Formula	System	Method	Remark	Result
antipolar orthorhombic Hf0.5Zr0.5O2 (space group Pbca) in which tantalum substitutes for 12.5% of the cations and nitrogen for 6.25% of the anions	stress-free, one quasi-random Hf14Zr14Ta4O60N4 cell	HSE06 on r2SCAN+rVV10 geometries	not checked against measurements	highest filled level relative to the polar Pca21 phase's (aligned at the anions) 0.10 eV; lowest empty level relative to the polar Pca21 phase's (aligned at the anions) -0.14 eV
amorphous In-Ga-O with In:Ga = 2:1	In atom (with a share of the trapped electrons; neighbours O at 2.12, 2.21 and 2.28 Å; nearest metal In at 3.28 Å; 3.05 Å from the defect) at an O vacancy holding one H (charge -1; as H on metal; the missing O was bonded to 2 In and 1 Ga; nearest metals Ga at 1.9 Å, In at 2.2 Å, In at 2.3 Å, In at 3.0 Å and In at 3.6 Å)	r2SCAN ΔSCF	not checked against measurements; a learned potential made the glass; it may ionize in a larger cell; metals trap two of the electrons, and in HSE06 such forms are almost never as stable as charge +1; includes a lasting rearrangement of the glass; without the cell's charged background, about 0.2 eV higher per unit of positive charge	core-level In 3d binding-energy shift (relative to its element's mean in the defect-free film) -0.61 eV
O-site-doped In2O3 (Ia-3) with [Se]/([Se] + [O]) = 1.04% (4.8×10²⁰ cm⁻³)	periodic array of neutral dopants, at the undoped r2SCAN lattice, no spin-orbit coupling	LAK on r2SCAN geometries	not checked against measurements	theoretical band gap of the undoped host 1.917 eV
SiO2/Si0.5Ge0.5(001) strained to Si	Si dangling bond (backed by two Si and one Ge, a centre of the Pb family) near the interface, 0.9 Å into the Si0.5Ge0.5 from interface 1, total charge 0, reaction: Si• + HCl → Si-Cl + H	LC-ωPBE	one path at one site in one model; a route with other bond changes is lower; the released atom ends up bonded, not free; not checked against measurements	forward barrier 0.82 eV
amorphous In-Zn-O with In:Zn = 1:2	Zn atom (bonded to 4 O; 3.94 Å from the defect) at interstitial H (charge +1; as a hydroxyl; nearest metals Zn at 2.2 Å, Zn at 2.5 Å, In at 2.6 Å, In at 2.6 Å and In at 2.8 Å)	LAK on r2SCAN geometries	such values missed their lab check; a learned potential made the glass	quadrupole coupling C_Q of ⁶⁷Zn 14.3 MHz
thermal ALD of MoSi2 on Si-terminated tetragonal MoSi2(112) from Mo(CO)6, then SiCl4, then H2	doses: 10 Pa for 2 s then 100 Pa for 10 s then 100 Pa for 10 s, with 5 s purges	a mean-field microkinetic model on optB88-vdW//rev-vdW-DF2 (worse than guessing on published processes)	this model missed its lab check; the model has no sink for the precursor's carbon, so any that stays limits growth; no growth of MoSi2; that may be false, as this functional puts deposition too far uphill	net Si growth per cycle (200 °C) 0.0051 atoms/nm²
sapphire (Al2O3)	substitutional carbon on the oxygen site complexed with substitutional gallium on the aluminum site, charge -1, spin 1/2, about C1 symmetry, nucleus: C with 1 Ga at 1.86 Å and 3 Al at 1.89 to 1.98 Å, part of the defect and with the most spin	PBEsol on HSE06 geometries	-	isotropic ¹³C hyperfine coupling a 38.5 MHz; axial ¹³C hyperfine coupling b (A∥ = a + 2b) 62.4 MHz; net spin on the atom (in its Voronoi cell) 0.700 electrons
amorphous InGaZnO_x (In/Ga/Zn molar ratio 5/1/3)	Ga atom (neighbours O at 1.79, 1.87, 1.87 and 1.94 Å; nearest metal Ga at 3.05 Å), defect-free, quenched sample 5	r2SCAN ΔSCF	not checked against measurements; a learned potential made the glass	core-level Ga 2p binding-energy shift (relative to its element's mean in the defect-free film) 0.12 eV
Cl on the Al site at the coincidence interface between IrAl(110) and Ta-terminated TaN(0001) in the WC structure	one solute atom per 1.14 nm², matched at 9:16 surface cells, rotated by 5.9°, TaN strained by -0.4% and -4.2%	DFT-r2SCAN	not checked against measurements; an idealized interface, with no sites tried inside the TaN	segregation energy from a substitutional site in bulk IrAl (negative if bound) (most stable site) -2.15 eV
4H-SiC(0001), with one H on each top Si atom, after adsorbing 4.1 HF per nm²	0.98 nm² cell	r2SCAN+rVV10	a rebuilt layer, which a real surface needn't reach; on the hexagonally stacked one of this polytype's two terraces	mean Bader charge before the modification (surface Si bonded to 1 F of the added atoms) 2.87 e; mean Bader charge after the modification (surface Si bonded to 1 F of the added atoms) 3.05 e; mean length of the intact back bonds to C before the modification (surface Si bonded to 1 F of the added atoms) 1.879 Å; mean length of the intact back bonds to C after the modification (surface Si bonded to 1 F of the added atoms) 1.859 Å
product complex of the gas-phase ligand exchange Ti(CH3)CpCl2 + Al(CH3)3 → Ti(CH3)2CpCl + Al(CH3)2Cl	singlet	r2SCAN-D4//ωB97X-D3(BJ)	not checked against measurements	enthalpy at 298 K relative to the separated reactants -54.2 kJ/mol
amorphous InGaZnO_x (In/Ga/Zn molar ratio 2/3/1)	Ga atom (bonded to 4 O at 1.81 to 1.89 Å) (the 3rd highest in coupling of 3 such), defect-free, quenched sample 4	HSE06 on r2SCAN geometries	such values missed their lab check; a learned potential made the glass	quadrupole coupling C_Q of ⁷¹Ga -22.1 MHz